DFT results

r2SCAN+D3(BJ) predicts that a 2D form of Hf2S8SnZr (C2/m) (2-layer) has an electron affinity (EA) of 5.56 eV.

PBEsol gives Ti2WCo3Ge3 (Amm2) a lowest q = 0 optical phonon frequency ν_opt (minus sign if imaginary) of 46.99 1/cm.